Simulation summary

Q: What does r2SCAN + T-matrix and Boltzmann transport give for Ir on Si's site in diamond cubic Si in Fd-3m (neutral, 1 unpaired electron, 1e20 defects/cm³) (remark: this method missed its lab check; leaves out scattering by the defect's spin or reorientation; rough, as its electronic state depends on the k-points)?
A: The average phonon-defect scattering rate at 1 THz is 2.7 ns⁻¹, the average phonon-defect scattering rate at 1.5 THz is 41 ns⁻¹, the average phonon-defect scattering rate at 2 THz is 710 ns⁻¹, the average phonon-defect scattering rate at 3 THz is 220 ns⁻¹, the average phonon-defect scattering rate at 4 THz is 130 ns⁻¹ and the average phonon-defect scattering rate at 6 THz is 110 ns⁻¹.

Task: estimate the HSE06 (partly with r2SCAN force constants) + T-matrix and Boltzmann transport result for a Ge substitutional on C in 4H-CSi (4H host, 1 × 10^20 cm^-3 spin-1/2 defects of charge +1 on hexagonal carbon sites, scattering by free electrons and holes omitted) (remark: the same calculation in r2SCAN missed its lab check on dopants that give free carriers; the defect's scattering is probably a little low; leaves out scattering by the defect's spin or reorientation; rough, as its electronic state depends on the k-points; the force constants are rough).
Answer: average phonon-defect scattering rate at 2 THz 1.8 ns⁻¹, average phonon-defect scattering rate at 3 THz 15 ns⁻¹, average phonon-defect scattering rate at 4 THz 170 ns⁻¹, average phonon-defect scattering rate at 6 THz 230 ns⁻¹, average phonon-defect scattering rate at 8 THz 170 ns⁻¹ and average phonon-defect scattering rate at 12 THz 130 ns⁻¹